First-principles data

MgZnSnHgTe4 [C2] / r2SCAN (remark: doubtful: it includes the strain energy of another functional's geometry) / E_mix (ref. MgZnHg2Te4 and MgZnSn2Te4, both I-42m) 12.17 meV per atom